DFT results

Formula & Space group & Case & Method & Remark & Result \\
\hline
Ti$_6$Al$_2$P & P-62m & neutral vacant Ti site (VTi) (14-fold site), supercell of 54 atoms & MS0 & - & density of states within about 0.4 eV of the Fermi energy 0.864 states/eV per atom \\
Y$_2$Ta$_2$C$_3$ & P-1 & neutral Y-on-Ta antisite (YTa), supercell of 35 atoms & r2SCAN+SOC & - & density of states within about 0.4 eV of the Fermi energy 0.379 states/eV per atom \\
Mn2CoIn & F-43m & Cd substituting for In, 1 in 8 & r²SCAN & doubtful & density of states within about 0.4 eV of the Fermi energy 0.436 states/eV per atom; spin polarization near the Fermi level 23.34 %; cell spin magnetic moment 13.5 Bohr magnetons; largest on-site spin moment 3.884 Bohr magnetons \\
Ba$_2$Pt$_4$Ga$_3$Sn & P-4m2 & neutral He interstitial ($\mathrm{He_{i}}$), supercell of 30 atoms & r²SCAN & - & density of states within about 0.4 eV of the Fermi energy 0.442 states/eV per atom \\
Ca2La2Ir & P2/m & - & LDA & - & density of states within about 0.4 eV of the Fermi energy 0.971 states/eV per atom \\
YNi$_2$Al$_3$ & P6/mmm & neutral vacant Y site (VY) (6-fold site), supercell of 36 atoms & HSE & - & density of states within about 0.4 eV of the Fermi energy 0.326 states/eV per atom \\
MnN & I4/mmm & P substituting for N, 1 in 16 & r²SCAN & - & density of states within about 0.4 eV of the Fermi energy 0.301 states/eV per atom; spin polarization near the Fermi level 2.25 %; largest on-site spin moment 3.568 Bohr magnetons \\
NiAl$_8$ & I4/mmm & - & HISS & - & density of states within about 0.4 eV of the Fermi energy 0.335 states/eV per atom \\
La$_3$PdAl$_3$Si$_2$ & P31m & Sn at the Si position (SnSi), substitution level 1/12 & HISS & - & density of states within about 0.4 eV of the Fermi energy 0.369 states/eV per atom \\
La3SnSb2 & Immm & neutral O interstitial, 30-atom cell & HISS & - & density of states within about 0.4 eV of the Fermi energy 0.419 states/eV per atom \\
IrSn2 & Fm-3m & Mn substituting for Sn, 1 in 16 & HSE12 & - & density of states within about 0.4 eV of the Fermi energy 0.365 states/eV per atom; spin polarization near the Fermi level 5.82 %; cell spin magnetic moment 3.999 Bohr magnetons; largest on-site spin moment 4.513 Bohr magnetons \\
ScMnRh$_2$ & P4/mmm & - & r2SCAN+rVV10 & - & density of states within about 0.4 eV of the Fermi energy 0.451 states/eV per atom; spin polarization near the Fermi level 31.41 %; largest on-site spin moment 4.006 Bohr magnetons \\
CrPt$_7$ & Fm-3m & - & r²SCAN & - & density of states within about 0.4 eV of the Fermi energy 1.233 states/eV per atom; spin polarization near the Fermi level 23.70 %; largest on-site spin moment 3.455 Bohr magnetons \\
Zr$_5$Pb$_3$ & P6$_3$/mcm & - & HSE & - & density of states within about 0.4 eV of the Fermi energy 0.471 states/eV per atom \\
B2 ruthenium aluminide & Pm-3m & Ti at the Ru position (TiRu), substitution level 1/16 & r²SCAN & - & density of states within about 0.4 eV of the Fermi energy 0.623 states/eV per atom \\
Co$_3$AgCu & Pm & - & r²SCAN & - & density of states within about 0.4 eV of the Fermi energy 0.699 states/eV per atom; spin polarization near the Fermi level -61.80 %; largest on-site spin moment 2.036 Bohr magnetons \\
W2IrCo & P4/mmm & neutral Ir-on-Co antisite, 32-atom cell & GGA-PBEsol & - & density of states within about 0.4 eV of the Fermi energy 0.579 states/eV per atom \\
Pt$_3$AgCu$_8$ & Pmmm & - & r²SCAN & - & density of states within about 0.4 eV of the Fermi energy 0.413 states/eV per atom \\
TiSn$_3$S$_6$Te$_2$ & P3m1 & neutral Te interstitial ($\mathrm{Te_{i}}$), supercell of 36 atoms & LDA & doubtful: the cells may differ in a second way, such as a distortion that only some of them made, so their differences needn't come from the stated change & density of states within about 0.4 eV of the Fermi energy 0.365 states/eV per atom \\
Mg$_4$ZrNb$_3$N$_8$ & R-3m & - & r²SCAN & - & density of states within about 0.4 eV of the Fermi energy 0.273 states/eV per atom \\
W$_2$RuAl$_5$ & P4/mmm & - & r²SCAN & - & density of states within about 0.4 eV of the Fermi energy 0.521 states/eV per atom \\
Mg4Pt2Ag & R-3m & Cd substituting for Ag, 1 in 4 & HSE & - & density of states within about 0.4 eV of the Fermi energy 0.298 states/eV per atom \\
Nb$_4$N$_3$ & Fmmm & - & rVV10 & - & density of states within about 0.4 eV of the Fermi energy 0.399 states/eV per atom \\
Nb$_5$W$_4$Al & P4/mmm & neutral vacant W site (VW) (14-fold site), supercell of 40 atoms & GGA-PBEsol & - & density of states within about 0.4 eV of the Fermi energy 0.712 states/eV per atom \\
FeRh$_2$Se$_4$ & P-1 & Cr at the Fe position (CrFe), substitution level 1/4 & HSE & doubtful: the cells may be in different spin or electronic states, so their differences needn't come from the stated change & density of states within about 0.4 eV of the Fermi energy 0.169 states/eV per atom; spin polarization near the Fermi level -29.96 %; cell spin magnetic moment 1.882 Bohr magnetons; largest on-site spin moment 3.245 Bohr magnetons \\
Sn$_2$Si$_4$CGe$_5$ & R3 & neutral O interstitial ($\mathrm{O_{i}}$), supercell of 24 atoms & r²SCAN & - & density of states within about 0.4 eV of the Fermi energy 0.083 states/eV per atom \\
Co16Ni2P9 & P1 & far pair & OFR2 & - & density of states within about 0.4 eV of the Fermi energy 0.751 states/eV per atom; spin polarization near the Fermi level -49.33 %; cell spin magnetic moment 7.897 Bohr magnetons; largest on-site spin moment 1.115 Bohr magnetons \\
HfNbSn2S8 & P3m1 & V substituting for Sn (site 2 of 2), 1 in 6 & r2SCAN+D3(BJ) & doubtful & density of states within about 0.4 eV of the Fermi energy 0.173 states/eV per atom; spin polarization near the Fermi level -30.07 %; cell spin magnetic moment 1.443 Bohr magnetons; largest on-site spin moment 1.233 Bohr magnetons \\
VPt$_4$Pd$_2$ & C2/m & - & r²SCAN & - & density of states within about 0.4 eV of the Fermi energy 0.962 states/eV per atom \\
A15 trichromium silicide & - & Nb at the Si position (NbSi), substitution level 1/8 & SCAN & - & density of states within about 0.4 eV of the Fermi energy 0.707 states/eV per atom \\
NbNi$_9$Si$_2$ & P4/mmm & Pd at the Ni position (PdNi) (site 1 of 4), substitution level 1/36 & r²SCAN & - & density of states within about 0.4 eV of the Fermi energy 0.517 states/eV per atom \\
Pd$_3$CuSe$_6$ & R3 & - & HSEsol & - & density of states within about 0.4 eV of the Fermi energy 0.300 states/eV per atom \\